- LiPbPaS4 [Imma]: r2SCAN with spin–orbit coupling spin-orbit-induced spin splitting in the valence band 0.00 meV, spin-splitting coefficient αVB 0.00 eV Å, spin-splitting energy ΔE (CB) 0.00 meV, k-linear conduction-band spin-splitting coefficient 0.00 eV Å
- Na3PdCr2Se6 [C2/m]: r2SCAN shifted to the HSE06 gap refractive index at 589 nm at 48° to the c axis 2.83, refractive index n at 46° from [010] (λ = 589 nm) 3.50, refractive index at 589 nm in a direction 35° from the a axis 3.89